{"compound": "I6 In1 Rb2 Tm1", "space_group": "R-3", "method": "r2SCAN+rVV10", "electron density of states mass [m_e]": 1.5, "effective density of conduction states at 300 K [per cm³]": 4.5e+19, "distance to the next conduction band [eV]": 0.31, "hole mass [m_e]": 1.3, "hole density of states mass [m_e]": 2.8, "effective density of valence states at 300 K [per cm³]": 1.2e+20}
{"compound": "Mo2Br8Cl", "space_group": "C2/m", "method": "r2SCAN+U+rVV10", "electron density of states mass [m_e]": 6.6, "effective density of conduction states at 300 K [per cm³]": 4.2e+20, "distance to the next conduction band of its spin [eV]": 0.58, "hole mass [m_e]": 2.1, "hole density of states mass [m_e]": 2.2, "effective density of valence states at 300 K [per cm³]": 8e+19}
{"compound": "Li3 Nd1 Se6 Tm2", "space_group": "C2/m", "method": "r2SCAN", "electron density of states mass [m_e]": 1.2, "effective density of conduction states at 300 K [per cm³]": 3.2e+19, "distance to the next conduction band [eV]": 0.43, "hole mass [m_e]": 0.77, "hole density of states mass [m_e]": 2.1, "effective density of valence states at 300 K [per cm³]": 7.7e+19}
{"compound": "Al5 Na17 O16", "space_group": "Cm", "method": "r2SCAN", "electron density of states mass [m_e]": 0.44, "effective density of conduction states at 300 K [per cm³]": 7.2e+18, "distance to the next conduction band [eV]": 0.57, "hole mass [m_e]": 11, "hole density of states mass [m_e]": 14, "effective density of valence states at 300 K [per cm³]": 1.3e+21}
{"compound": "Cl4 I1 Tl1", "space_group": "Fddd", "method": "r2SCAN+rVV10", "electron density of states mass [m_e]": 2.2, "effective density of conduction states at 300 K [per cm³]": 8.3e+19, "distance to the next conduction band [eV]": 0.00, "hole mass [m_e]": 2.6, "hole density of states mass [m_e]": 4.2, "effective density of valence states at 300 K [per cm³]": 2.1e+20}
{"compound": "Cs1 Rb1 S1 Se2 Ti1", "space_group": "C2/m", "method": "r2SCAN+rVV10", "electron density of states mass [m_e]": 6.7, "effective density of conduction states at 300 K [per cm³]": 4.3e+20, "distance to the next conduction band [eV]": 0.75, "hole mass [m_e]": 5.6, "hole density of states mass [m_e]": 8.2, "effective density of valence states at 300 K [per cm³]": 5.9e+20}
{"compound": "F6 S2 Sn1 Zn3", "space_group": "P-3m1", "method": "r2SCAN", "electron density of states mass [m_e]": 0.49, "effective density of conduction states at 300 K [per cm³]": 8.5e+18, "distance to the next conduction band [eV]": 2.46, "hole mass [m_e]": 8.9, "hole density of states mass [m_e]": 18, "effective density of valence states at 300 K [per cm³]": 1.9e+21}
{"compound": "Sr2NiH4", "space_group": "Pmmn", "method": "r2SCAN", "electron density of states mass [m_e]": 1.6, "effective density of conduction states at 300 K [per cm³]": 4.9e+19, "distance to the next conduction band [eV]": 0.96, "hole mass [m_e]": 2.1, "hole density of states mass [m_e]": 5.4, "effective density of valence states at 300 K [per cm³]": 3.2e+20}
{"compound": "C14H24N6O12S2Zn", "space_group": "P-1", "method": "r2SCAN+rVV10", "electron density of states mass [m_e]": 8.5, "effective density of conduction states at 300 K [per cm³]": 6.2e+20, "distance to the next conduction band [eV]": 0.02, "hole mass [m_e]": 8.8, "hole density of states mass [m_e]": 6.8, "effective density of valence states at 300 K [per cm³]": 4.5e+20}
{"compound": "Na3Cr3USe8", "space_group": "R-3m", "method": "r2SCAN", "electron density of states mass [m_e]": 1.7, "effective density of conduction states at 300 K [per cm³]": 5.8e+19, "distance to the next conduction band of its spin [eV]": 0.03, "distance to the conduction bottom of the other spin [eV]": 0.94, "hole mass [m_e]": 3.7, "hole density of states mass [m_e]": 4.7}
{"compound": "C2H12N6O8S2Zn", "space_group": "I-42d", "method": "r2SCAN+rVV10", "electron density of states mass [m_e]": 0.62, "effective density of conduction states at 300 K [per cm³]": 1.2e+19, "distance to the next conduction band [eV]": 0.59, "hole mass [m_e]": 10, "hole density of states mass [m_e]": 14, "effective density of valence states at 300 K [per cm³]": 1.3e+21}
{"compound": "Cs1 Hg1 Np1 S3", "space_group": "Cmcm", "method": "r2SCAN+rVV10", "electron density of states mass [m_e]": 0.30, "effective density of conduction states at 300 K [per cm³]": 4.1e+18, "distance to the next conduction band of its spin [eV]": 0.72, "distance to the conduction bottom of the other spin [eV]": 0.02, "hole mass [m_e]": 1.2, "hole density of states mass [m_e]": 2.6}
{"compound": "Cl1 F4 Rb1", "space_group": "C2/c", "method": "r2SCAN", "electron density of states mass [m_e]": 17, "effective density of conduction states at 300 K [per cm³]": 1.8e+21, "distance to the next conduction band [eV]": 0.00, "hole mass [m_e]": 10, "hole density of states mass [m_e]": 20, "effective density of valence states at 300 K [per cm³]": 2.3e+21}
{"compound": "InCrO4", "space_group": "Cmcm", "method": "r2SCAN+U", "electron density of states mass [m_e]": 11, "effective density of conduction states at 300 K [per cm³]": 8.8e+20, "distance to the next conduction band of its spin [eV]": 0.81, "hole mass [m_e]": 6.1, "hole density of states mass [m_e]": 11, "effective density of valence states at 300 K [per cm³]": 9.4e+20}
{"compound": "Br6 Cs2 Er1 Li1", "space_group": "R-3m", "method": "r2SCAN+rVV10", "electron density of states mass [m_e]": 1.8, "effective density of conduction states at 300 K [per cm³]": 6.1e+19, "distance to the next conduction band [eV]": 0.05, "hole mass [m_e]": 2.7, "hole density of states mass [m_e]": 2.3, "effective density of valence states at 300 K [per cm³]": 8.5e+19}
{"compound": "Br6 I1 Np1", "space_group": "C2/m", "method": "r2SCAN+rVV10", "electron density of states mass [m_e]": 28, "effective density of conduction states at 300 K [per cm³]": 3.8e+21, "distance to the next conduction band of its spin [eV]": 0.00, "hole mass [m_e]": 7.1, "hole density of states mass [m_e]": 9.6, "effective density of valence states at 300 K [per cm³]": 7.4e+20}
{"compound": "Ba3 Cd1 O8 Si2", "space_group": "P-3m1", "method": "r2SCAN", "electron density of states mass [m_e]": 0.46, "effective density of conduction states at 300 K [per cm³]": 7.9e+18, "distance to the next conduction band [eV]": 0.93, "hole mass [m_e]": 3.8, "hole density of states mass [m_e]": 15, "effective density of valence states at 300 K [per cm³]": 1.4e+21}
{"compound": "Ag1 Br1 Ca1 Te1", "space_group": "R-3m", "method": "r2SCAN+rVV10", "electron density of states mass [m_e]": 0.30, "effective density of conduction states at 300 K [per cm³]": 4.1e+18, "distance to the next conduction band [eV]": 0.73, "hole mass [m_e]": 1.3, "hole density of states mass [m_e]": 2.6, "effective density of valence states at 300 K [per cm³]": 1e+20}
{"compound": "Au1 Cs2 K1 O2", "space_group": "P42/mnm", "method": "r2SCAN+rVV10", "electron density of states mass [m_e]": 0.97, "effective density of conduction states at 300 K [per cm³]": 2.4e+19, "distance to the next conduction band [eV]": 0.00, "hole mass [m_e]": 3.0, "hole density of states mass [m_e]": 2.8, "effective density of valence states at 300 K [per cm³]": 1.2e+20}
{"compound": "Ba1 O3 Sn2", "space_group": "C2", "method": "r2SCAN", "electron density of states mass [m_e]": 2.8, "effective density of conduction states at 300 K [per cm³]": 1.2e+20, "distance to the next conduction band [eV]": 0.63, "hole mass [m_e]": 2.7, "hole density of states mass [m_e]": 5.9, "effective density of valence states at 300 K [per cm³]": 3.6e+20}
{"compound": "Ba3 Bi1 Na1 O6", "space_group": "R-3c", "method": "r2SCAN", "electron density of states mass [m_e]": 0.60, "effective density of conduction states at 300 K [per cm³]": 1.2e+19, "distance to the next conduction band [eV]": 0.47, "hole mass [m_e]": 3.1, "hole density of states mass [m_e]": 5.6, "effective density of valence states at 300 K [per cm³]": 3.3e+20}
{"compound": "Eu1 Fe1 O5 Sr2", "space_group": "Fmmm", "method": "r2SCAN+U", "electron density of states mass [m_e]": 12, "effective density of conduction states at 300 K [per cm³]": 1e+21, "distance to the next conduction band of its spin [eV]": 0.08, "hole mass [m_e]": 2.8, "hole density of states mass [m_e]": 2.3, "effective density of valence states at 300 K [per cm³]": 8.9e+19}
{"compound": "Au1 Ba1 Ca1 N1", "space_group": "Cmcm", "method": "r2SCAN", "electron density of states mass [m_e]": 0.84, "effective density of conduction states at 300 K [per cm³]": 1.9e+19, "distance to the next conduction band [eV]": 0.91, "hole mass [m_e]": 0.46, "hole density of states mass [m_e]": 0.81, "effective density of valence states at 300 K [per cm³]": 1.8e+19}
{"compound": "C14H20ClN", "space_group": "P21", "method": "r2SCAN+rVV10", "electron density of states mass [m_e]": 7.9, "effective density of conduction states at 300 K [per cm³]": 5.6e+20, "distance to the next conduction band [eV]": 0.00, "hole mass [m_e]": 2.8, "hole density of states mass [m_e]": 3.1, "effective density of valence states at 300 K [per cm³]": 1.4e+20}
{"compound": "As1 Ca4 Cl5", "space_group": "C2/m", "method": "r2SCAN+rVV10", "electron density of states mass [m_e]": 0.95, "effective density of conduction states at 300 K [per cm³]": 2.3e+19, "distance to the next conduction band [eV]": 0.80, "hole mass [m_e]": 0.89, "hole density of states mass [m_e]": 2.1, "effective density of valence states at 300 K [per cm³]": 7.7e+19}
{"compound": "caesium hexafluoronickelate(IV) (Cs2NiF6)", "space_group": "Fm-3m", "method": "r2SCAN+U", "electron density of states mass [m_e]": 13, "effective density of conduction states at 300 K [per cm³]": 1.2e+21, "distance to the next conduction band [eV]": 0.02, "hole mass [m_e]": 9.0, "hole density of states mass [m_e]": 16, "effective density of valence states at 300 K [per cm³]": 1.6e+21}
{"compound": "CsPbDyI6", "space_group": "P312", "method": "r2SCAN+rVV10", "electron density of states mass [m_e]": 4.1, "effective density of conduction states at 300 K [per cm³]": 2e+20, "distance to the next conduction band [eV]": 0.10, "hole mass [m_e]": 3.9, "hole density of states mass [m_e]": 4.2, "effective density of valence states at 300 K [per cm³]": 2.2e+20}
{"compound": "In3 Mo1 O7", "space_group": "P21", "method": "r2SCAN+U", "electron density of states mass [m_e]": 0.20, "effective density of conduction states at 300 K [per cm³]": 2.3e+18, "distance to the next conduction band of its spin [eV]": 1.40, "distance to the conduction bottom of the other spin [eV]": 0.34, "hole mass [m_e]": 5.3, "hole density of states mass [m_e]": 9.3}
{"compound": "C14H22N2Sn", "space_group": "Cmcm", "method": "r2SCAN+rVV10", "electron density of states mass [m_e]": 4.0, "effective density of conduction states at 300 K [per cm³]": 2e+20, "distance to the next conduction band [eV]": 0.00, "hole mass [m_e]": 1.3, "hole density of states mass [m_e]": 1.8, "effective density of valence states at 300 K [per cm³]": 6e+19}
{"compound": "Na1 Ni1 P1 S4", "space_group": "I4/mcm", "method": "r2SCAN", "electron density of states mass [m_e]": 2.1, "effective density of conduction states at 300 K [per cm³]": 7.5e+19, "distance to the next conduction band [eV]": 0.01, "hole mass [m_e]": 2.6, "hole density of states mass [m_e]": 2.6, "effective density of valence states at 300 K [per cm³]": 1e+20}
{"compound": "Ge1 O6 Sn1 Ti1", "space_group": "P-31c", "method": "r2SCAN", "electron density of states mass [m_e]": 1.6, "effective density of conduction states at 300 K [per cm³]": 5.3e+19, "distance to the next conduction band [eV]": 0.39, "hole mass [m_e]": 2.4, "hole density of states mass [m_e]": 7.3, "effective density of valence states at 300 K [per cm³]": 5e+20}
{"compound": "O6 Ra5 Sr1", "space_group": "C2/m", "method": "r2SCAN", "electron density of states mass [m_e]": 0.84, "effective density of conduction states at 300 K [per cm³]": 1.9e+19, "distance to the next conduction band [eV]": 0.98, "hole mass [m_e]": 1.0, "hole density of states mass [m_e]": 2.7, "effective density of valence states at 300 K [per cm³]": 1.1e+20}